Si(CH₂CH₃)₃(CH₃) + Zn(C₂H₅)₂ → Si(CH₂CH₃)₄ + Zn(C₂H₅)(CH₃) ligand-exchange transition state in the gas phase, singlet path
functional: ωB97X-D3(BJ)
distance between the Zn and C atoms of the bond being made: 2.09 angstrom
Mayer bond order of the developing zinc–carbon bond: 0.67